| formula | case | method | remark | result |
|---|---|---|---|---|
| V_O with added Se near the a-SiO2/a-InGaZnO4 interface | within non-crystalline InGaZnO4, 1.3 Å from interface no. 1 | TASK | one site in one model; the glass itself may hold the carrier; includes a wider rearrangement of the stack; an unsure charge correction; the same calculation in HSE06 missed its lab check | Fermi level above the amorphous InGaZnO4 VBM at which charge states +4 and +2 have equal formation energy 0.95 eV; Fermi level above the amorphous InGaZnO4 VBM at which charge states +4 and 0 have equal formation energy 0.99 eV |
| a Ga vacancy with added H near the interface of amorphous HfO2 on amorphous InGaZnO4 | 1.0 Å into the amorphous InGaZnO4 from interface 1 | DFT (r2SCAN) | one site in one model; one charge is only metastable; the glass itself may hold the carrier; includes a wider rearrangement of the stack; an unsure charge correction; its depth differs with its charge; the same calculation in HSE06 missed its lab check | Fermi level above the amorphous InGaZnO4 VBM at which charge states +2 and +1 have equal formation energy -0.04 eV |
| O vacancy plus added SH near the interface between amorphous Al2O3 and the amorphous InGaZnO4 beneath it | within non-crystalline InGaZnO4, 0.2 Å from interface no. 1 | hybrid DFT (HSE06) | one site in one model; a metastable level; the glass itself may hold the carrier; the passivant doesn't stay bonded at the defect; an unsure charge correction; its depth differs with its charge; this method missed its lab check | Fermi level above the amorphous InGaZnO4 VBM at which charge states +5 and +4 have equal formation energy 2.47 eV |